DFT results

ωB97X-D3(BJ) predicts that gaseous BOI⁻ (doublet, anion of: iodooxoboron) has a zero-point energy of 0.143 eV.
ωB97X-D3(BJ) gives gaseous ZnMeEt (name: ethyl(methyl)zinc) a zero-point energy of 2.725 eV.
ωB97X-D3(BJ) predicts that gaseous GaO⁻ (singlet, anion of: gallium monoxide) has a zero-point energy of 0.052 eV and a harmonic wave number ν̃_harm of 838 cm-1.
ωB97X-D3(BJ) gives gaseous XeF⁻ (singlet, in loosely held pieces, anion of: xenon monofluoride) a zero-point energy of 0.007 eV and a harmonic wave number ν̃_harm of 114 cm-1.
ωB97X-D3(BJ) gives gaseous BiH3 (name: bismuth trihydride) a zero-point energy of 0.500 eV.
ωB97X-D3(BJ) predicts that gaseous TaF4(OH)⁻ (doublet, anion of: tetrafluoro(hydroxo)tantalum) has a zero-point energy of 0.576 eV, a lowest harmonic frequency of 63 cm-1 and an ω$_{max}$ (harmonic) of 3754 cm-1.
ωB97X-D3(BJ) predicts that gaseous InMe(OH)2⁻ (doublet, anion of: dihydroxo(methyl)indium) has a zero-point energy of 1.612 eV.
ωB97X-D3(BJ) predicts that gaseous RuF3Cl⁻ (quartet, anion of: chlorotrifluororuthenium) has a zero-point energy of 0.188 eV, a lowest harmonic frequency of 73 cm-1 and an ω$_{max}$ (harmonic) of 621 cm-1.